Calculated properties

Calculations on Rb3 Sc3 Se5 Te1 (Cm) with LDA (remark: doubtful: it includes the strain energy of another functional's geometry) yield an energy of mixing ΔE_mix (reference states: RbScTe2 and RbScSe2, both in space group R-3m) of 9.899 meV atom⁻¹.